{"compound": "orthorhombic Ru2Mn", "space_group": "Cmcm, orthorhombic", "method": "DFT (r2SCAN)", "manganese 3d occupation number per atom": 5.6, "mean energy of the filled manganese 3d states measured from the Fermi level [eV]": -2.73, "ruthenium 4d occupation number per atom": 7.3, "mean energy of the filled ruthenium 4d states measured from the Fermi level [eV]": -2.93}
{"compound": "Mn2FeSbO6", "space_group": "P21/c", "method": "r2SCAN+U", "manganese 3d occupation number per atom": 5.2, "centre of gravity of the occupied Mn 3d states with respect to the top of the valence band [eV]": -2.22, "iron 3d occupation number per atom": 5.6, "centre of gravity of the occupied Fe 3d states with respect to the top of the valence band [eV]": -6.39, "antimony 5s occupation number per atom": 0.7, "centre of gravity of the occupied Sb 5s states with respect to the top of the valence band [eV]": -8.98}
{"compound": "ScMg3Zn8", "space_group": "R3m", "method": "DFT (r2SCAN)", "scandium 3d occupation number per atom": 2.4, "mean energy of the filled scandium 3d states measured from the Fermi level [eV]": -1.69, "zinc 3d occupation number per atom": 10, "mean energy of the filled zinc 3d states measured from the Fermi level [eV]": -7.88}
{"compound": "tetragonal NdNaO2", "space_group": "I4_1/amd, tetragonal", "method": "DFT (r2SCAN)", "neodymium 5d occupation number per atom": 1.3, "centre of gravity of the occupied Nd 5d states with respect to the top of the valence band [eV]": -1.79, "oxygen 2p occupation number per atom": 5.0, "centre of gravity of the occupied O 2p states with respect to the top of the valence band [eV]": -1.22}
{"compound": "orthorhombic RuMnCr2N", "space_group": "Amm2, orthorhombic", "method": "DFT (r2SCAN)", "nitrogen 2p occupation number per atom": 4.2, "mean energy of the filled nitrogen 2p states measured from the Fermi level [eV]": -6.21}
{"compound": "trigonal PuNpKBr6", "space_group": "P-31c, trigonal", "method": "r2SCAN+U", "potassium 3p occupation number per atom": 6.0, "centre of gravity of the occupied K 3p states with respect to the top of the valence band [eV]": -15.54, "neptunium 6d occupation number per atom": 1.6, "neptunium 5f occupation number per atom": 4.2, "centre of gravity of the occupied Np 5f states with respect to the top of the valence band [eV]": -2.43, "plutonium 6d occupation number per atom": 1.3}
{"compound": "tetragonal CuY8Ge5", "space_group": "I-4, tetragonal", "method": "DFT (r2SCAN)", "yttrium 4d occupation number per atom": 2.0, "mean energy of the filled yttrium 4d states measured from the Fermi level [eV]": -1.96, "copper 3d occupation number per atom": 9.7, "mean energy of the filled copper 3d states measured from the Fermi level [eV]": -3.16, "germanium 4s occupation number per atom": 1.4, "mean energy of the filled germanium 4s states measured from the Fermi level [eV]": -8.21}
{"compound": "La2UPuN6", "space_group": "P21/c", "method": "DFT (r2SCAN)", "lanthanum 5d occupation number per atom": 1.3, "centre of gravity of the occupied La 5d states with respect to the top of the valence band [eV]": -2.68, "lanthanum 4f occupation number per atom": 0.2, "centre of gravity of the occupied La 4f states with respect to the top of the valence band [eV]": -1.89, "uranium 6d occupation number per atom": 2.0, "centre of gravity of the occupied U 6d states with respect to the top of the valence band [eV]": -3.24}